With r2SCAN, we obtain for a Zn atom (bonded to 4 O; 3.22 Å from the defect) at an O vacancy (charge 0; the missing O was bonded to 1 Ga and 2 Zn; nearest metals Zn at 1.6 Å, Zn at 1.6 Å, Ga at 2.4 Å, Zn at 2.7 Å and Zn at 2.8 Å) in a-GaZnO (Ga:Zn = 1:5) (remark: not checked against measurements; a learned potential made the glass; with the core hole its sign may differ) an initial-state Zn 1s binding-energy shift (relative to its element's mean in the defect-free film) of -0.14 eV and an initial-state Zn 1s binding-energy shift (relative to the same atom without the defect) of 0.00 eV.

Calculations on the band of the symmetric N-H stretch of weakly hydrogen-bonded NH2 bonded to Si (3 modes per cell) at the reacting site before the step N-H* + RuCp2 → N-Ru(C5H5)* + CpH on β-Si3N4(0001) with 6.0 NH2 and 6.0 NH per nm² (1.5 nm² cell) with PBEsol (remark: not checked against measurements) yield an infrared intensity (per cell, field normal to the surface) of 5.7 km/mol.

With RPBE on r2SCAN geometries, we obtain for an additional indium atom in the amorphous Ta50C25N25 matrix (relaxed from the largest voids, mean over sites) (remark: not checked against measurements; a learned potential made the glass) a solution energy (against bulk In) of 2.56 eV.

Calculations on the aqueous conversion of [Ge(C2H4O2)(OH)(H2O)]⁺ (distorted trigonal pyramidal, singlet, ligand bound by 1 carboxyl O, protonated at carboxyl O) to [Ge(C2H3O2)(H2O)2]⁺ (trigonal pyramidal, singlet, ligand bound by 1 carboxyl O) (balanced by liquid water; ligand, in any protonation state: acetate) with LC-ωPBE-D3(BJ)/SMD//B3LYP-D4 with no outer waters (remark: not checked against measurements) yield a standard Gibbs energy change at 25 °C of 11.1 kJ/mol.

With DD-r2SCAN, we obtain for Zr on the Al site paired with Hf on the Al site (Zr_{Al}–Hf_{Al}) in AlN (aluminium nitride) (in its lowest form at each charge) (remark: not checked against measurements) a lowest principal value of the elastic dipole (positive if it expands the crystal) (charge +1, Fermi level at the valence band top) of 21.6 eV, a middle principal value of the elastic dipole (positive if it expands the crystal) (charge +1, Fermi level at the valence band top) of 25.5 eV and a highest principal value of the elastic dipole (positive if it expands the crystal) (charge +1, Fermi level at the valence band top) of 26.3 eV.

With PBEsol, we obtain for wurtzite Zn0.67Mg0.33O with Li on 8.33% of the cation sites and compensating vacancies on 4.17% of the O sites (stress-free, one quasi-random Zn28Mg16Li4O46 cell, lowest unconstrained path found for polarization reversal in 48 formula units) (remark: not checked against measurements) a switching barrier of 43.3 meV per formula unit.

With HSE06 on r2SCAN geometries, we obtain for an additional iridium atom in the amorphous SrTiO3 matrix (Fermi level at mid-gap) (remark: not checked against measurements; a learned potential made the glass) a most stable charge state of 1 e.

With HSE06+rVV10 on r2SCAN+rVV10 geometries, we obtain for single Sr atom on suspended single-layer InSe with one V_Se in the top face (remark: the same calculation in r2SCAN+rVV10 missed its lab check; a lower state that displaces an atom of the sheet isn't counted) a binding energy (at its deepest site, against the free atom, positive if bound) of 3.08 eV and an energy relative to an adatom on the pristine sheet (at its deepest site) of -1.83 eV.

Calculations on an In atom (bonded to 5 O; 3.53 Å from the defect) at interstitial H (charge -1; as H on metal; nearest metals In at 1.9 Å, In at 2.0 Å, Ga at 3.2 Å, Ga at 3.2 Å and In at 3.5 Å) in a-InGaO (In:Ga = 1:2) with r2SCAN (remark: not checked against measurements; a learned potential made the glass; usually not the lowest form at this charge; includes a lasting rearrangement of the glass; without the cell's charged background, about 0.2 eV higher per unit of positive charge; with the core hole its sign may differ) yield an initial-state In 1s binding-energy shift (relative to its element's mean in the defect-free film) of -0.08 eV and an initial-state In 1s binding-energy shift (relative to the same atom without the defect) of 0.14 eV.

Calculations on a Si atom (bonded to N and 3 C) of intact adsorbed trimethyl(pyrrolidino)silane on hydroxylated anatase TiO2(001) slab with 4.7 terminally bound OH per nm² of surface (coverage 0.78 per nm²) with PBEsol ΔSCF on r2SCAN+rVV10 geometries (remark: not checked against measurements; the real surface's full reconstruction is left out; at best metastable, as a reacted form is lower) yield a core-level Si 2p3/2 binding-energy shift (relative to Si bonded to N and 3 C in gaseous SiMe3(NC4H8)) of 0.13 eV.

With r2SCAN+rVV10, we obtain for an O atom (bonded to H and C; donating an H bond to O) of intact adsorbed hexafluoroacetylacetone (enol) on clean Pd(111) surface (coverage 0.95 per nm²) a bond length O-H of 1.00 Å, a bond length O-C of 1.35 Å, a hydrogen-bond length from H to its acceptor (donated to O) of 1.68 Å and a height above the adsorbate-free surface's top heavy atom of 2.5 Å.

Calculations on the reaction Rh(MeCp)(chd)* → Rh(chd)* + (MeCp)* on Rh(211) precovered with 7.3 CO per nm² (1.78 nm² cell, chd: 1,3-cyclohexadiene) with harmonic transition-state theory on r2SCAN+rVV10//rev-vdW-DF2 (remark: the same calculation in rev-vdW-DF2 missed its lab check on clean surfaces' barriers; the slab's lower magnetic state isn't used; may be too fast, as any rise to the separated fragments isn't counted) yield a log10 of the forward rate constant in s⁻¹ (200 °C) of 7.3, a log10 of the forward rate constant in s⁻¹ (300 °C) of 8.2, a log10 of the forward rate constant in s⁻¹ (400 °C) of 8.8 and a log10 of the reaction probability per collision from the gas (300 °C, if the layer doesn't block it) of 0.0.

With HSE06, we obtain for Ca on Ga's site next to Fe on Ga's site in beta-Ga2O3 in C2/m (charge -1, spin 5/2, on the Ga site with 6 O at a mean 2.00 Å and the Ga site with 6 O at a mean 2.00 Å, about C1 symmetry, nucleus: O with 3 Ga at 1.85 to 2.11 Å and 1 Fe at 2.08 Å, 2.08 Å from the atom with the most spin) a principal ¹⁷O hyperfine value (smallest in size) of -6.64 MHz, a principal ¹⁷O hyperfine value (middle in size) of -6.92 MHz, a principal ¹⁷O hyperfine value (largest in size) of -15.6 MHz and a core-polarization part of the isotropic ¹⁷O hyperfine coupling of 2.12 MHz.

With r2SCAN+rVV10//rev-vdW-DF2, we obtain for CH2C(CH)N(ads) → CHC(CH)N(ads) + H(ads) on CoSi2(110) with mixed Co/Si termination (remark: the same calculation in rev-vdW-DF2 missed its lab check) an activation barrier from the adsorbed reactant of 0.67 eV.

Calculations on the O self-interstitial paired with Hf on the La site (O_{i}–Hf_{La}) in A-type lanthanum(III) oxide (charge +2, spin 1/2, about C1 symmetry) with DD-PBE0 on HSE06 geometries yield a net spin on all the Hf atoms of -0.01 electrons, a net spin on all the La atoms of -0.01 electrons and a net spin on all the O atoms of 1.02 electrons.

With transition-state theory with Eckart tunneling on PW6B95-D3(BJ)//ωB97X-D3(BJ), we obtain for the reaction of RuO(OH)2F2 with H2O to form RuO(OH)3F and HF in the gas phase (remark: the same calculation in ωB97M-V missed its lab check on rates) a log10 of the rate constant in cm³ molecule⁻¹ s⁻¹ (100 °C, high-pressure limit) of -17.6, a log10 of the rate constant in cm³ molecule⁻¹ s⁻¹ (200 °C, high-pressure limit) of -16.8, a log10 of the rate constant in cm³ molecule⁻¹ s⁻¹ (300 °C, high-pressure limit) of -16.3 and a log10 of the rate constant in cm³ molecule⁻¹ s⁻¹ (400 °C, high-pressure limit) of -15.9.

Calculations on Ni on the P site (Ni_{P}) in hexagonal MoP (molybdenum monophosphide) in P-6m2 with PBEsol on r2SCAN geometries (remark: not checked against measurements) yield a solution energy (against bulk Ni and bulk P) of 2.61 eV.

Calculations on the Sc(OH)F(H2O)-OSc(OH)2(H2O) cluster model of Sc2O3 at the third transition state of scandium–oxygen bond scission by HF2⁻ in water (3 further explicit waters, etchant at 1 mol/L, a path on which the metal first binds the new group; at this point: 2 H transfers) with B3LYP-D4/C-PCM yield a Sc-O distance (bond to the leaving group) of 2.292 Å and a magnitude of the imaginary frequency of 868 cm-1.

With DD-r2SCAN, we obtain for Sr on the Zr site paired with F on the O site (Sr_{Zr}–F_{O}) in monoclinic zirconium oxide (in its lowest form at each charge) (remark: not checked against measurements) a lowest principal value of the elastic dipole (positive if it expands the crystal) (charge -1, Fermi level at the valence band top) of 11.3 eV, a middle principal value of the elastic dipole (positive if it expands the crystal) (charge -1, Fermi level at the valence band top) of 15.8 eV and a highest principal value of the elastic dipole (positive if it expands the crystal) (charge -1, Fermi level at the valence band top) of 23.4 eV.

Calculations on the reaction HCl* → Cl* + H* on Al/Cu-terminated η2-CuAl(001) (axes b < c < a) with harmonic transition-state theory on r2SCAN+rVV10//rev-vdW-DF2 (remark: the same calculation in rev-vdW-DF2 missed its lab check on barriers) yield a log10 of the forward rate constant in s⁻¹ (200 °C) of 12.3, a log10 of the forward rate constant in s⁻¹ (300 °C) of 12.3, a log10 of the forward rate constant in s⁻¹ (400 °C) of 12.3, a log10 of the backward rate constant in s⁻¹ (300 °C, per site at unit coverages) of -2.0 and a log10 of the reaction probability per collision from the gas (300 °C) of -0.1.

With HSE06-D3(BJ)//r2SCAN+rVV10, we obtain for the etch step (*O)SiF3 + HF(g) → *OH + SiF4(g) (HF breaking the last Si-O back bond; once the site has reacted with 2 HF) on α-quartz SiO2(10-10) surface with 7.6 vicinal Si-OH groups per nm² (1.31 nm² cell) a theoretical gap of the thin slab with its surface states (before the step) of 7.29 eV, a highest occupied level of the slab (before the step, relative to vacuum) of -9.28 eV, a lowest unoccupied level of the slab (before the step, relative to vacuum) of -2.00 eV, a theoretical gap of the thin slab with its surface states (after the step, with any gaseous product gone) of 7.48 eV, a highest occupied level of the slab (after the step, with any gaseous product gone, relative to vacuum) of -9.43 eV and a lowest unoccupied level of the slab (after the step, with any gaseous product gone, relative to vacuum) of -1.95 eV.

Calculations on the reaction O-H* + Zr(OMe)4 → O-Zr(OMe)3* + MeOH (first ligand exchange) on hydroxylated α-Al2O3 (0001) with a bridging OH density of 15.3 nm⁻² (1.37 nm² cell) with RPBE//r2SCAN+rVV10 (remark: not checked against measurements) yield an adsorption energy before reaction (negative if bound) of 0.28 eV, a reaction energy (from the separated reactants to the separated products) of -0.06 eV, a reaction energy (from the separated reactants to the separated products, at the best site found) of -0.08 eV, a reaction energy (from the separated reactants to the adsorbed products, before desorption) of 0.00 eV and a desorption energy of the gaseous product of -0.06 eV.

With HSE06 ΔSCF, we obtain for an Al atom (bonded to 4 O at 1.74 to 1.80 Å; 2.5 Å from the defect's centre; 1.6 Å into the amorphous Al2O3 from the interface at the N face (000-1) of GaN) at an N vacancy (charge +3; 0.9 Å into the GaN from the interface at the N face (000-1) of GaN) in a stack of Al2O3/GaN(0001) (remark: atoms' shifts narrowly missed their lab check; one small model of the interface; the glass has partly ordered; the frozen core made Al's shifts 12% off in test molecules) a core-level Al 2p binding-energy shift (relative to the mean line inside the amorphous Al2O3 without the defect) of 1.55 eV.

With optB88-vdW//rev-vdW-DF2, we obtain for atomic Rh adsorbed on Al/Rh-terminated RhAl(110) precovered with 3.0 I per nm² (1.01 nm² cell) (remark: the same calculation in rev-vdW-DF2 missed its lab check on clean surfaces) a formation energy (against Rh(s)) of 0.58 eV and a change in adsorption energy from the clean surface (positive if weaker) of -0.35 eV.